DFT results

With r²SCAN+rVV10, we obtain for a surface W atom (bonded to 10 W, and to Si of the adsorbate; level with the adsorbate-free surface's top heavy atom) beside reacted Si2Cl6 (split into ClSi (on W), Cl2Si (on W) and 3 × Cl (on W)) on W(110) (clean surface) (coverage = 0.88/nm2) (remark: other products may be lower) a smallest bond length d(W–W) of 2.67 Å, a length of the longest tungsten–tungsten bond of 3.24 Å and a substrate–adsorbate bond distance d(W–Si) of 2.45 Å.